TaHfV2N4 (Pmm2); LDA; formation energy -1.58 eV per atom
ZnIrF6 (R-3); HSE; magnetic moment 0.12 μB per atom